Simulation summary

| Compound | Symmetry | Case | Theory | Remark | Total magnetic moment per atom [μB/atom] |
|---|---|---|---|---|---|
| Fe₂MnO₃ | No. 65 | - | r2SCAN meta-GGA | - | 0.00 |
| NiInBr₃ | No. 62 | - | DFT (PBEsol) | - | 0.39 |
| Cu₂Mn₆CO | No. 123 | - | DFT (PBEsol) | - | 1.83 |
| NiPdPtRu | No. 47 | constrained to the FePtPdNi lattice | optB86b-vdW | - | 0.00 |
| Al₂CuCo | No. 123 | external pressure of 5 GPa | SCAN | - | 0.14 |
| TiCrCN | No. 8 | (001) in-plane biaxial strain of +2% | DFT (PBEsol) | - | 0.00 |
| NbCrTe₄ | No. 65 | - | DFT (PBEsol) | - | 0.42 |
| Fe3CoPdNi | Amm2 | - | DFT (PBEsol) | - | 1.73 |
| Cd₃MnO₄ | No. 221 | - | DFT (PBE) | not the ground state | 0.61 |
| Mn2RhCoGe2 | P-6m2 | - | AM05 | - | 1.04 |
| Fe₄YSi | No. 191 | - | DFT (PBE) | - | 0.00 |
| NiP2SnSe6 | C2 | - | HSE06 hybrid DFT | - | 0.20 |
| Li2Co3BiO8 | R-3m | - | PBE+U | - | 0.00 |
| MnMgSe₂ | No. 115 | - | r2SCANh | - | 0.00 |
| MnFe2Ni9 | P4/mmm | - | DFT (PBEsol) | - | 1.20 |
| MnPTe₃ | No. 12 | (001) in-plane biaxial strain of -1% | rev-vdW-DF2 | - | 0.00 |